initially bare RuAl(110), after adsorbing 4.0 F per nm², reaction F(g) → F(surface), 1.00 nm² cell
functional: rev-vdW-DF2//r2SCAN+rVV10
remark: r2SCAN+rVV10 missed its lab check; a rebuilt layer, which a real surface needn't reach; r2SCAN+rVV10's magnetism here may be an artefact
ΔEr averaged over coverage from 0 to this value: -4.92 eV

a 3-atom Mo cluster on 4H-SiC(0001), with one H on each top Si atom, lowest form found, including any reaction with the surface
functional: rev-vdW-DF2
remark: the same calculation in r2SCAN+rVV10 missed its lab check; it reacts with the surface, and a lower structure may well be missing
energy gain per atom on clustering of isolated adatoms (positive if clustering is favorable): 2.06 eV
formation energy per atom with respect to bulk metal: 2.62 eV
average binding energy per atom of the supported cluster, free-atom reference (positive = bound): 4.14 eV

bare amorphous Al2O3, Cl atom (in Cl3Ti; bonded to Ti; Cl-Ti 2.17 Å) of reacted TiCl4 (split into Cl3Ti (on Al and O) and Cl (on Al)), coverage 0.90 per nm²
functional: HSE06 ΔSCF on r2SCAN+rVV10 geometries
remark: not checked against measurements; one small patch, and a learned potential made the glass; other products may be lower
Cl 2p3/2 XPS chemical shift referenced to the Cl atom bonded to Ti in the free TiCl4 molecule: -0.69 eV

OH-terminated SiO2(101) (α-cristobalite, single silanols, 4.9 OH nm⁻²), etch step (*CH2)(*O)2SiF + H2O(g) → (*CH2)(*O)SiF(OH) + *OH (H2O breaking the Si-O back bond; CH2 in place of one of the site's O neighbours), 1.63 nm² supercell
functional: r2SCAN+rVV10
bond length d_Si–O in the product for the bond formed in the reaction: 1.64 Å
bond length d_O–H in the product for the bond formed in the reaction: 0.98 Å

β-Ga2O3 (C2/m, no. 12), carbon at an interstitial site, charge +3, spin 1/2, about Cs symmetry, nucleus: Ga with 6 O at 1.87 to 2.16 Å, 2.56 Å from the atom with the most spin
functional: DFT-HSE06
remark: this charge is never the stable one; the sign means little, as η is near 1
⁶⁹Ga nuclear quadrupole coupling eQV_zz/h: 22.1 MHz
η_EFG: 0.90

InGaZnO4 (P2/m, no. 10), zinc divacancy, cation-ordered cell, minimum-energy defect configuration for every charge state
functional: DFT-r2SCAN
remark: the pair may not be bound; the supercell may bias an open shell's anisotropy; not checked against measurements
lowest eigenvalue of the elastic dipole tensor in charge state -3, with the Fermi level at the VBM (positive for lattice expansion): -11.0 eV
intermediate principal double-force moment of the defect (elastic dipole, positive = expansive), charge -3, Fermi level at the top of the valence band: 1.2 eV
largest elastic dipole eigenvalue at charge -3, Fermi energy at the valence-band maximum (positive if the lattice expands): 4.7 eV

clean Cu(111) surface, reaction Hf(NMe2)4 → C8H23HfN4* + H* (by C-H scission; Hf(NMe2)4 = tetrakis(dimethylamido)hafnium) at a full inhibitor layer of acetic acid (bound by AcOH → C2H3O2* + ½ H2; 6.7 per nm²), less one molecule per cell,, surface cell area 1.48 nm², p = 10 Pa
functional: transition-state theory on optB88-vdW//r2SCAN+rVV10
remark: not checked against measurements; with estimated vibrations
kB T² d ln k/dT for the reaction from the adsorbed state at 250 °C: 1.14 eV
lg(k/s⁻¹) for the reaction starting from the adsorbed state, 250 °C: -1.0
log10 of the reactive sticking coefficient at 250 °C: -11.8

magnesium–cadmium neutral-atom pair in isolation, lowest-lying state found, central collision (b = 0), energy in the centre-of-mass frame
functional: scalar-relativistic PBE0
remark: not checked against measurements
distance of closest approach r0 at E = 1 eV: 2.351 Å
distance of closest approach r0 at E = 3 eV: 2.012 Å
distance of closest approach r0 at E = 10 eV: 1.619 Å
distance of closest approach r0 at E = 30 eV: 1.295 Å
distance of closest approach r0 at E = 100 eV: 1.007 Å
distance of closest approach r0 at E = 300 eV: 0.756 Å

diamond-cubic Ge, divacancy (V2), at the measured lattice, charge -2, spin 1, about C2h symmetry, nucleus: Ge with 4 Ge at 2.45 to 2.49 Å, 2.49 Å from the atom with the most spin, mean of 4 alike
functional: PBEsol on HSE06 geometries
remark: the ground state is unsure; probably depends on the cell's size
Voronoi spin population of the atom: 0.021 electrons

gas-phase dissociation Te(iPr)Cl → TeCl + iPr
functional: B2GP-PLYP-D3(BJ)//ωB97X-D3(BJ)
remark: not checked against measurements
bond dissociation energy at 0 K: 2.10 eV

dissociation of adsorbed Ru(CH2CHCHCH) into Ru* and CH2CHCHCH* on Ru(10-11)
functional: harmonic transition-state theory on r2SCAN+rVV10//rev-vdW-DF2
remark: the same calculation in rev-vdW-DF2 missed its lab check on barriers; the barrier may be too low, as DFT didn't follow the whole path
log₁₀ of the forward rate constant kf (s⁻¹) at 200 °C: 4.7
log₁₀ of the forward rate constant kf (s⁻¹) at 300 °C: 6.1
log₁₀ of the forward rate constant kf (s⁻¹) at 400 °C: 7.1
log10 of the reverse rate coefficient in s⁻¹ per surface site at 300 °C, for unit coverages of the reacting species: 4.9

gas-phase dissociation Pd(allyl)(NH2)⁻ → Pd(allyl)⁻ (rearranged) + NH2
functional: ωB97M-V//ωB97X-D3(BJ)
remark: not checked against measurements
0 K dissociation energy: 2.67 eV

a free-standing (011) film of 3 cation layers cut from non-polar orthorhombic (Pbcn) ZrO2, indexed on a 5.0 × 5.6 × 5.2 Å cell, bare
functional: r2SCAN+rVV10
remark: this method missed its lab check; the Pbcn crystal isn't quite a minimum; the film left that phase as it relaxed, and what it became depends on the search
bulk-referenced out-of-plane strain between cation planes 1 and 2 (labeled from the surface, two-face average): -15.6 %

Ti5Si3 (P63/mcm, no. 193), platinum dopant on a titanium site, energetically preferred site among the inequivalent ones
functional: PBEsol on r2SCAN geometries
remark: not checked against measurements; a lower electronic state may exist
Pt impurity formation energy, referenced to bulk Pt and bulk Ti: 0.33 eV

N dangling bond (backed by two Si) with added H near the interface of nitrided SiO2 on Si0.75Ge0.25(110) strained to Si, within Si0.75Ge0.25, 0.2 Å from interface no. 2
functional: DFT-HSE06
remark: one site in one model; the defect moves or rebonds away from this site; a lower structure may be missing; this method missed its lab check
energy gain on capture of a free H atom (positive if bound) without change of the charge state 0: 3.44 eV
H BE w.r.t. isolated atom (Fermi level at Si0.75Ge0.25 VB maximum, positive = bound): 3.08 eV
binding energy relative to an isolated H atom with the Fermi level at midgap of Si0.75Ge0.25 (positive = bound): 3.44 eV
binding energy with respect to free atomic hydrogen for a Fermi level at the Si0.75Ge0.25 conduction-band edge (positive means favourable): 3.44 eV

aqueous cleavage of the Si-O bond of Si(OH)-O at a corner of the cube Si8O12, whose other corners bear H (a cluster model of SiO2) by HF with H3O⁺, reactants plus 3 explicit H2O, preformed etchant complex conc. 1 M, associative mechanism
functional: ωB97M-V/SMD//B3LYP-D4
remark: this method missed its lab check; in ωB97M-V/SMD it lies below a neighboring minimum, so is no barrier from that side
relative Gibbs energy of TS2 (hydrogen transfer, 25 °C, separated reactants as zero): 34.2 kJ mol⁻¹

wurtzite AlN (P63mc), Ca on Al's site, charge -1, atom: N with 3 Al at 1.82 to 1.83 Å and 1 Ca at 2.19 Å, 2.2 Å from the defect
functional: r2SCAN ΔSCF
remark: such values missed their lab check
N 1s BE shift vs. pristine crystal: -1.50 eV
initial-state term of ΔEB(N 1s) (defective minus perfect crystal): -1.46 eV
ΔEB(N 1s) due to final-state effects (vs. the pristine host): -0.04 eV

Gd-doped wurtzite GaN with Gd on 16.7% of cation sites, biaxially strained (0%) (0001) film, single Ga40Gd8N48 SQS, coherent polarization reversal through the layered hexagonal phase
functional: DFT (LDA)
half the switched polarization along c: 123.0 μC/cm2

HI* + * → H* + I* on Al/Ir-terminated IrAl(110), with * a surface site
functional: RPBE//rev-vdW-DF2
remark: the saddle is mainly another motion than the bond's breaking
activation energy (Ea) relative to the adsorbed reactant state: 0.03 eV
TS energy vs. gas-phase reactant: -0.07 eV

one S atom replacing one Si atom 4.4 Å under the Si-terminated (111) face of TiSi2 in the C54 structure, shortest axis a, longest axis c
functional: BEEF-vdW on rescaled rev-vdW-DF2 geometries
remark: the same calculation in rev-vdW-DF2 missed its lab check on pure metals; the clean surface is partly reconstructed
substitutional formation energy E_f (μ_S from gaseous H2S minus H2, μ_Si from bulk solid Si): 0.26 eV

TaSi2 as a non-crystalline solid, melt-and-quench method
functional: DFT-PBEsol
remark: a learned potential made the glass
typical dNN(Ta–Ta): 2.99 Å
typical distance from Ta to its nearest Si neighbor: 2.55 Å
typical dNN(Si–Si): 2.44 Å

zinc-blende GaP (F-43m), Sn on P's site
functional: DD-RSH-CAM
remark: this method missed its lab check
(+1/0) donor level above the valence band: 0.37 eV
(+1/0) donor level below the conduction band: 1.95 eV
(0/−1) acceptor level above the valence band: 0.81 eV
(0/−1) acceptor level below the conduction band: 1.50 eV
experimental value: GaP (F-43m): defect level below the conduction band = 0.072 eV (for Sn, donor); GaP (zincblende, F-43m): defect level below the conduction band = 65 meV, or 0.065 eV (for Sn, donor)

electron-capture-induced dissociation of vapor-phase Fe(PF3) into PF3 and Fe⁻
functional: B2GP-PLYP-D3(BJ)//ωB97X-D3(BJ)
remark: not checked against measurements; a ground state's spin is unsure
0 K thermochemical threshold energy: 0.03 eV

the gas-phase dissociative ionization e⁻ + MgF → Mg + F⁺ + 2 e⁻
functional: CCSD(T)//ωB97X-D3(BJ)
remark: not checked against measurements
0 K thermochemical threshold energy: 21.83 eV